DFT results

## clean W(110) surface, reaction MoO2Cl2 → MoOCl2* + O* at a full inhibitor layer of butylphosphonic acid (bound by BuPO3H2 → PC4H10O3* + ½ H2; 5.4 per nm²), in-plane cell area 1.48 nm²
rev-vdW-DF2//r2SCAN+rVV10 results
remark: not checked against measurements; a higher saddle may lie on the way; its electronic state is in doubt; other bonds change too; the inhibitors move aside, over an unknown barrier; the top may be a constrained point on the way into the layer
transition-state energy referenced to the reactants at infinite separation: 1.25 eV
inhibitor-induced shift in transition-state energy (inhibited minus uninhibited surface, each at its best site): 5.63 eV

## monoclinic HfO2 [P21/c], interstitial H, net spin 0 μB at charge +1 and 1 μB at charge 0, in a metastable form at charge 0
HISS + one-dimensional multiphonon theory with HSE06 coupling results
remark: one charge is never the lowest (negative U); from an extrapolated curve; near or past the s-wave limit, so it only shows fast capture; such values missed their lab check badly, and real capture can be far faster
σ<sub>n</sub>(T = 300 K) for direct multiphonon capture of an electron at a defect of charge +1: 5.9e-14 cm²

## two-atom system of uncharged Sc and Pd in free space, lowest-energy state found, with respect to the isolated atoms
scalar-relativistic ωB97M-V results
remark: not checked against measurements
potential energy of interaction with the atoms 0.6 Å apart: 955.0 eV
potential energy of interaction with the atoms 0.7 Å apart: 540.7 eV
potential energy of interaction with the atoms 0.8 Å apart: 310.6 eV
potential energy of interaction with the atoms 0.9 Å apart: 184.7 eV
potential energy of interaction with the atoms 1 Å apart: 113.0 eV
potential energy of interaction with the atoms 1.1 Å apart: 69.93 eV

## Fd-3m Si_(1−x)Te_x with x = 1.56% (7.7×10²⁰ substitutional Te atoms per cm³), regularly spaced neutral dopants, constrained to the pristine r2SCAN cell, no SO coupling
DFT (r2SCAN) results
remark: not checked against measurements
computed intrinsic band gap of the host material: 0.779 eV